DFT results

crystal; symmetry; system; theory; result
Pb2Rh3S2; R-3m; structure optimized with r2SCAN; hybrid DFT (HSE06); "ρ₀λ product along a (constant mean free path approximation) 22.8 ×10⁻¹⁶ Ω m²; ρ₀λ product along c (constant mean free path approximation) 32.3 ×10⁻¹⁶ Ω m²; ρλ product (constant mean free path, from the direction-averaged conductivity) 25.3 ×10⁻¹⁶ Ω m²"
Ag; -; structure optimized with r2SCAN; DFT (r2SCAN); product of bulk resistivity and electron mean free path, ρ₀λ, for constant mean free path 8.51 ×10⁻¹⁶ Ω m²